Ga3Ni3P4Cl4 [Imm2] / PBE / volume per atom 18.5 Å³/atom
SnBi4Te7 [No. 164], +3.6% (0001) biaxial strain / GFN1-xTB (tight binding) / volume per atom 29.9 Å³/atom
Cs2LiSbBr6 [No. 38] / PET-MAD-S 1.6 (machine-learned potential) / volume per atom 35.7 Å³/atom
anti-K2NiF4-type Sr4P2O, +1.5% (001) biaxial strain / PET-OMAD-S (machine-learned potential) / volume per atom 26.2 Å³/atom